DFT results

formula & symmetry & system & theory & remark & ¹⁷⁷Hf HFC principal value A$_{ii}$ (lowest in magnitude) [MHz] & ¹⁷⁷Hf HFC principal value A$_{ii}$ (second largest in magnitude) [MHz] & ¹⁷⁷Hf A-tensor eigenvalue of largest magnitude [MHz] \\
\hline
HfO2 & Pca21 & N on O's site next to Ti on Hf's site, charge 0, spin 1/2, on the O site with 3 Hf at a mean 2.10 Å, about C1 symmetry, nucleus: Hf with 6 O at 2.03 to 2.24 Å and 1 N at 2.26 Å, 2.26 Å from the atom with the most spin & HSE06 & hardly checked against measurements for such a metal; this charge is never the stable one; the electron may be partly the host's own; the isotropic part lacks core polarization & -15.8 & -16.3 & -17.1 \\